Simulation summary

LAK on r²SCAN geometries predicts that an O atom (bonded to 1 In and 2 Ga; 3.45 Å from the defect) at interstitial H (charge +1; as a hydroxyl; nearest metals Zn at 2.5 Å, Zn at 2.5 Å, Zn at 2.5 Å, Ga at 3.2 Å and Ga at 3.2 Å) in a-InGaZnO (In:Ga:Zn = 1:2:1) (remark: such values missed their lab check; a learned potential made the glass) has a C_Q(¹⁷O) of 6.05 MHz.
r²SCAN+rVV10 predicts that tetrakis(dimethylamido)hafnium adsorbed on a full inhibitor layer of hexanethiol (bound by HexSH → C6H13S* + ½ H2; 6.1 per nm²) on bare Cu(111) (1.48 nm² cell) (remark: not checked against measurements) has an adsorption energy of the intact molecule, negative when bound of -0.48 eV.
r²SCAN+rVV10 predicts that SiBr4 adsorbed on fluorinated α-Al2O3(0001), with 15.3 bridging F per nm² (coverage 0.73 per nm², intact) has a shortest nonbonded Br···F distance between adsorbate Br and surface F of 3.35 Å and a largest Br-Si bond length change upon adsorption of -0.001 Å.
DFT (r2SCAN) gives an O atom (bonded to 2 In and 2 Ga; 2.82 Å from the defect) at an O vacancy holding two H (charge 0; as two H on metals; the missing O was bonded to 3 In and 1 Ga; nearest metals Ga at 1.9 Å, In at 2.2 Å, In at 2.3 Å, In at 2.5 Å and In at 3.4 Å) in amorphous In-Ga mixed oxide with a molar In-to-Ga ratio of 2:1 (remark: not checked against measurements; a learned potential made the glass; with the core hole its sign may differ) an O 1s XPS binding energy shift (initial-state approximation) referenced to the mean of all O sites in the defect-free film of 0.39 eV and an O 1s BE shift (initial state only, same atom, defective minus pristine) of -0.02 eV.
transition-state theory with Eckart tunneling on CCSD(T)//ωB97X-D3(BJ) predicts that the metathesis reaction MoOF₄ + AlH₃ → MoH(O)F₃ + AlH₂F in the gas phase (remark: not checked against measurements; in ωB97M-V at 300 °C it's limited by collisions, so only an upper bound; overstated, as the saddle lies below the reactants; the pair may be trapped as a complex; its basis overbinds saddles with such heavy atoms, so the barrier is probably too low) has a log10 of the high-pressure-limit rate constant (cm³ molecule⁻¹ s⁻¹) at 100 °C of -9.4, a log10 of the high-pressure-limit rate constant (cm³ molecule⁻¹ s⁻¹) at 200 °C of -9.3, a log10 of the high-pressure-limit rate constant (cm³ molecule⁻¹ s⁻¹) at 300 °C of -9.3 and a log10 of the high-pressure-limit rate constant (cm³ molecule⁻¹ s⁻¹) at 400 °C of -9.2.
optB88-vdW//rev-vdW-DF2 gives CH₃NH(a) → CH₃N(a) + H(a) on the Si-terminated (112) face of the tetragonal polymorph of WSi₂ (remark: not checked against measurements) a surface reaction energy ΔE, each adsorbate in its own cell of -0.16 eV.
B2GP-PLYP-D3(BJ)//ωB97X-D3(BJ) predicts that the gas-phase ion-pair formation e⁻ + Ge(vinyl) → Ge⁺ + C2H3⁻ + e⁻ (remark: not checked against measurements) has a thermochemical onset at 0 K of 10.18 eV.
r²SCAN+rVV10 gives antipolar orthorhombic (Pbca) Hf0.5Zr0.5O2 with Be on 6.25% of the cation sites and compensating vacancies on 3.12% of the O sites (stress-free, one quasi-random Hf15Zr15Be2O62 cell) an effective coordination number of Be of 3.0, a mean bond length at Be sites of 1.570 Å, an effective coordination number of Hf of 6.8, a mean bond length at Hf sites of 2.130 Å, an effective coordination number of Zr of 6.5 and a mean bond length at Zr sites of 2.134 Å.
DFT (PBEsol) predicts that the SnO₂ (rutile) (331)[1-10] STGB (remark: from thin grains and few k-points, so it can be tenths of an eV off; the two grains' band edges are offset, which narrows the gap; a lower structure may exist) has a highest occupied level relative to the bulk VBM of 0.18 eV and a lowest unoccupied state energy referenced to the bulk conduction-band minimum of 0.04 eV.
DFT (PBEsol) predicts that the band of the bend of GeH bonded to three Ge (2 modes per cell) at the reacting site before the step SiH3CH3(g) → SiH2CH3* + H* (at two bonded surface atoms (bare Ge and bare Ge)) on otherwise hydrogen-terminated Ge(110) surface (1.4 nm² surface cell) (remark: not checked against measurements) has an integrated IR absorption intensity per cell, polarised along the surface normal of 1.2 km/mol.
harmonic transition-state theory on rev-vdW-DF2 predicts that the reaction TiCl4* + SiI3* → TiCl3* + SiClI3* on Si-terminated C49-TiSi2(021) (axes a < c < b) (remark: this method missed its lab check on barriers; the surface itself rearranges; close to its periodic image, so may depend on the cell's size; DFT didn't follow the whole path) has a common logarithm of the rate constant of the back reaction in s⁻¹ per site, at 300 °C and unit coverages of 12.5.
PW6B95-D3(BJ)//ωB97X-D3(BJ) gives the gas-phase reaction Ru(chd)(CO)2 + C6H5OH → RuH(OC6H5)(chd)(CO)2 (second reactant: a molecular model of a phenolic hydroxyl; surface modeled: an oxidised carbon mask, or a resist; chd: 1,3-cyclohexadiene) (remark: not checked against measurements) a ΔrH(298 K) of -13.2 kJ mol⁻¹.
ωB97M-V//ωB97X-D3(BJ) predicts that the gas-phase dissociative electron attachment e⁻ + La(iPr-fmd)2 → La(iPr-fmd) + iPr-fmd⁻ (iPr-fmd: N,N'-diisopropylformamidinato) (remark: not checked against measurements; a ground state's spin is unsure) has a thermochemical onset at 0 K of 2.70 eV.
rev-vdW-DF2//r²SCAN+rVV10 predicts that the reaction HfCl4 → HfCl3* + Cl* at a full inhibitor layer of hexafluoroacetylacetone (enol) (bound by Hhfac → C5HO2F6* + ½ H2; 2.0 per nm²) on bare W(110) (1.48 nm² cell) (remark: not checked against measurements; an unconfirmed saddle) has a transition-state energy referenced to the reactants at infinite separation of -1.15 eV and a shift of the transition-state energy by the inhibitor, inhibited less uninhibited surface, each at its best site of 1.47 eV.
r²SCAN+rVV10//rev-vdW-DF2 gives SiH₃OC(CH₃)(CHC(CH₃)(O)) adsorption on Co/Si-terminated CoSi(100) (remark: the same calculation in rev-vdW-DF2 missed its lab check on binding energies; a lower, chelated state may have been missed; the slab's lower magnetic state isn't used) a harmonic-oscillator adsorption free energy at 10 Pa, 200 °C of -1.77 eV, a harmonic-oscillator adsorption free energy at 10 Pa, 300 °C of -1.45 eV and a harmonic-oscillator adsorption free energy at 10 Pa, 400 °C of -1.13 eV.
B2GP-PLYP-D3(BJ)//ωB97X-D3(BJ) predicts that the dissociation of an isolated RhF₅ molecule into RhF₄ and F⁻ upon capture of a free electron (remark: not checked against measurements) has a thermochemical onset at 0 K of -1.86 eV.
DFT (r2SCAN) predicts that gallium-site silver in β-Ga₂O₃ (Ga site, CN = 6 (O), d_avg = 2.00 Å, M = 1 μB (q = -1), 0 μB (q = -2)) (remark: the host also self-traps holes; such barriers missed their lab check, and real ones can be far lower) has a classical h⁺ capture barrier (CCD curve crossing, q_initial = -2) of 0.83 eV and a Marcus barrier height for hole trapping at the defect with charge -2 of 0.55 eV.
HSE06 on r²SCAN geometries gives an O atom (bonded to 3 In; 3.83 Å from the defect) at interstitial H (charge -1; as H on metal; nearest metals In at 1.9 Å, In at 2.0 Å, Ga at 3.2 Å, Ga at 3.3 Å and In at 3.3 Å) in a-InGaZnO (In:Ga:Zn = 2:1:1) (remark: such values missed their lab check; a learned potential made the glass; usually not the lowest form at this charge) a C_Q(¹⁷O) of 3.54 MHz.
r²SCAN-D4//ωB97X-D3(BJ) gives the gas-phase ion-pair formation e⁻ + Co(C2Me2)(CO)(NO) → Co(C2Me2)(NO)⁻ + CO⁺ + e⁻ (C2Me2: 2-butyne) (remark: not checked against measurements) a thermochemical onset at 0 K of 14.71 eV.
hybrid DFT (HSE06) gives ordered Mg₀.₇₅Hg₀.₂₅ (#155) (DFT-r2SCAN optimised crystal structure) a product of bulk resistivity and electron mean free path for current along a, with constant mean free path of 16.5 ×10⁻¹⁶ Ω m², a (ρ₀λ)_c, constant mean free path of 17.7 ×10⁻¹⁶ Ω m² and a ρλ product (constant mean free path, from the direction-averaged conductivity) of 16.9 ×10⁻¹⁶ Ω m².
r²SCAN+rVV10 predicts that HfO₂:Al (18.8 cat%) in the monoclinic P21/c phase with compensating V_O on 4.69% of sites (cell and ions relaxed to zero stress, single Hf₂₆Al₆O₆₁ SQS cell) has an angle between the a and c axes of the monoclinic cell (β) of 99.5 ° and a volume per cation site of 33.23 Å³.
DD-PBE0 on HSE06 geometries gives titanium-site copper in anatase TiO₂ (charge -2, spin 1/2, about C2v symmetry, nucleus: Cu with 6 O at 1.95 to 2.32 Å, part of the defect and with the most spin) (remark: transition-metal guests' couplings missed their lab check; the orbital term is left out, and may be large) a ⁶³Cu anisotropic hyperfine constant b (A∥ = a + 2b) of -275 MHz.
DFT (r2SCAN) gives a Zn atom (bonded to 4 O; 2.83 Å from the defect) at interstitial H (charge -1; as a hydroxyl; nearest metals Zn at 2.2 Å, Ga at 2.2 Å, Ga at 2.6 Å, Zn at 2.8 Å and In at 3.1 Å) in amorphous-phase InGaZnO₄ (remark: not checked against measurements; a learned potential made the glass; metals trap two of the electrons, and in HSE06 such forms are almost never as stable as charge +1; includes a lasting rearrangement of the glass; without the cell's charged background, about 0.2 eV higher per unit of positive charge; with the core hole its sign may differ) a Zn 1s XPS binding energy shift (initial-state approximation) referenced to the mean of all Zn sites in the defect-free film of -0.11 eV and a Zn 1s BE shift (initial state only, same atom, defective minus pristine) of 0.10 eV.
DFT (r2SCAN) predicts that an O atom (bonded to 2 In and 1 Ga; 2.76 Å from the defect) at an O vacancy holding two H (charge 0; as two H on metals; the missing O was bonded to 1 In and 2 Ga; nearest metals Ga at 1.9 Å, In at 2.4 Å, In at 3.1 Å, Ga at 3.3 Å and Ga at 3.4 Å) in amorphous In-Ga mixed oxide with a molar In-to-Ga ratio of 1:2 (remark: such values missed their lab check; a learned potential made the glass; includes a lasting rearrangement of the glass) has a C_Q(¹⁷O) of 6.49 MHz and a quadrupolar asymmetry of 0.48.
PBE0-D3(BJ) on r²SCAN+rVV10 geometries predicts that the reaction Si-O + H2O → Si-OH + H-O of one molecule with one Si-O bond in amorphous SiO_x (x = 1.75) in a supercell of composition Si₄₀O₇₀ (single typical site: bond length 1.62 Å, Si under attack with 4 O neighbors, departing O with 2 Si neighbors and a bond angle of 127°) (remark: not checked against measurements; the glass is a bond-switching model) has a pre-reactive complex energy relative to the separated reactants (free molecule and empty glass) of -0.35 eV.
transition-state theory on optB88-vdW//r²SCAN+rVV10 predicts that the reaction O-H* + MoO2Cl2 → O-MoO2Cl* + HCl on OH-terminated amorphous HfO₂ (6.7 OH nm⁻²) (surface cell area 1.19 nm², p = 10 Pa) (remark: r2SCAN+rVV10 missed its lab check on sticking probabilities; a lower path may exist; one patch of a glass that a learned potential made; with estimated vibrations) has a log10 of the net turnover frequency in s⁻¹ at 150 °C, neglecting competing reactions of 4.2, a log10 of the net turnover frequency in s⁻¹ at 250 °C, neglecting competing reactions of 4.2, a log10 of the net turnover frequency in s⁻¹ at 350 °C, neglecting competing reactions of 4.2 and a log10 of the net turnover frequency in s⁻¹ at 450 °C, neglecting competing reactions of 4.1.
rev-vdW-DF2//r²SCAN+rVV10 gives a full inhibitor layer of butylamine (bound by BuNH2 → C4H11N*) on a-Si₃N₄ with 4.3 NH₂/nm² and 4.3 NH/nm² (1.16 nm² slab cell, inhibitor loading 1.7 molecules/nm²) (remark: r2SCAN+rVV10 missed its lab check on layers' densities and losses; another form might fill its gaps; one patch of a glass that a learned potential made; sensitive to the site; the slab has a lower form) an average ΔE of reaction per molecule of -0.79 eV and a reaction energy of putting back the most weakly held molecule of -0.63 eV.
PBEsol on r²SCAN geometries gives Ga on Ta's site in amorphous Ta4N5 (mean over sites) (remark: not checked against measurements; a learned potential made the glass; only 2 sites gave a value; sites were chosen for an easy hop of the host's atom) a binding energy of the solute–V_Ta pair at neighbouring sites (positive = bound) of -0.03 eV and a vacancy-mediated migration barrier into an adjacent Ta vacancy of 0.28 eV.
transition-state theory on rev-vdW-DF2//r²SCAN+rVV10 predicts that the reaction C4H11O3Si* + H* → C4H10 + H2O3Si* at a full inhibitor layer of butyltrihydroxysilane (bound by Si(nBu)(OH)3 → SiC4H11O3* + H*; 2.8 per nm²) on methylated amorphous SiO2 (a model of SiOCH), with 2.8 Si-CH3 and 1.4 OH per nm² (1.45 nm² cell) (remark: r2SCAN+rVV10 missed its lab check on layers' densities and losses; one patch of a glass that a learned potential made; the slab may have a lower form) has a log10 of the net turnover frequency in s⁻¹ at 150 °C, neglecting competing reactions of -16.0, a log10 of the net turnover frequency in s⁻¹ at 250 °C, neglecting competing reactions of -10.5, a log10 of the net turnover frequency in s⁻¹ at 350 °C, neglecting competing reactions of -6.8 and a log10 of the net turnover frequency in s⁻¹ at 450 °C, neglecting competing reactions of -4.1.
ωB97M-V//r²SCAN+rVV10 gives HCOOH adsorbed on fluorinated wurtzite ZnO(10-10), with 11.9 F per nm² (coverage 0.75 per nm², intact) (remark: not checked against measurements; the surface is metastable, as it has a lower form; at best metastable, as a reacted form is lower in r2SCAN+rVV10) a binding energy to the surface (negative if bound) of -1.14 eV.
r²SCAN+rVV10//rev-vdW-DF2 gives the elementary step CH₃CH₂C(O)CCHCHCH* + * → CH₃CH₂C(O)CCHCHC* + H* on Co(0001) (remark: the same calculation in rev-vdW-DF2 missed its lab check; its magnetic state may differ from rev-vdW-DF2's) an intrinsic activation energy of the surface step, from the adsorbed reactant of 0.59 eV.
DFT (r2SCAN) gives an O atom (bonded to 1 Ga and 3 Zn; 3.48 Å from the defect) at an O vacancy (charge 0; the missing O was bonded to 4 Zn; nearest metals Zn at 1.5 Å, Zn at 1.6 Å, Zn at 2.3 Å, Zn at 2.4 Å and Zn at 3.6 Å) in amorphous Ga-Zn mixed oxide with a molar Ga-to-Zn ratio of 1:5 (remark: not checked against measurements; a learned potential made the glass; with the core hole its sign may differ) an O 1s XPS binding energy shift (initial-state approximation) referenced to the mean of all O sites in the defect-free film of 0.23 eV and an O 1s BE shift (initial state only, same atom, defective minus pristine) of -0.15 eV.